Simulation summary

transition-state theory on optB88-vdW//r2SCAN+rVV10 (no better than guessing on published processes) run on bare Cu(111) versus methylated amorphous SiO₂ (a model of SiOCH), with 2.8 Si-CH₃ and 1.4 OH per nm², initial uptake of HfCl4 after the inhibitor acetic acid (100 Pa; a full layer wherever it stays), precursor supplied at 10 Pa (remark: r2SCAN+rVV10 missed its lab check on sticking probabilities; first steps on ideal surfaces, not a film's selectivity; one patch of a glass that a learned potential made; the slab may have a lower form; this approach missed its lab check on selectivity; uptake on Cu(111) is rough) finished: orders of magnitude by which uptake on Cu(111) is faster than on SiOCH at 250 °C = 4.9
HSE06 ΔSCF run on non-crystalline Al₂O₃ layer over a non-crystalline In₃GaZn₂O₈ underlayer, O atom (bonded to 2 Ga at 1.79 to 2.01 Å and 1 Zn at 1.95 Å; 3.5 Å from the defect's centre; 1.5 Å into the amorphous In3GaZn2O8 from the interface) at an O vacancy (charge +2; 0.1 Å into the amorphous In3GaZn2O8 from the interface) in a stack (remark: atoms' shifts narrowly missed their lab check; one small model of the interface; includes a wider rearrangement of the stack; atoms move off their sites) finished: O 1s core-level shift relative to the same atom in the defect-free structure = 1.14 eV
B2GP-PLYP-D3(BJ)//ωB97X-D3(BJ) run on gas-phase dissociative electron attachment e⁻ + HfCl2(OtBu) → HfCl2 + OtBu⁻ (remark: not checked against measurements; spin-contaminated) finished: 0 K thermochemical limit for the reaction = 3.73 eV
RPBE//r2SCAN+rVV10 run on H-passivated Si(001)-(2×1) with one C atom immediately below the reaction site, reaction Si3H8(g) + H* → SiH3* + Si2H6(g) (exchange with a surface group; the molecule's Si atom gives one of its own H atoms to the leaving group, and takes the surface's) at a surface Si atom, 2.36 nm² simulation cell (remark: not checked against measurements; a lower path may exist; the saddle covers only part of the step) finished: activation barrier relative to the adsorbed state = 1.44 eV, apparent activation energy (TS relative to the separated reactants) = 1.89 eV, activation energy of the reverse reaction starting from the adsorbed products = 1.62 eV, overall energy barrier including desorption (largest rise from any state to a later one) = 1.89 eV